First-principles data

1. Mn impurity at the Σ9 (114)[11̄0] symmetric tilt grain boundary in face-centered cubic Rh, one solute atom per 1.23 nm²: GGA-PBEsol (remark: the same calculation in r2SCAN missed its lab check) min E_seg vs. substitutional solute in bulk Rh (E_seg < 0: segregation favored) -0.07 eV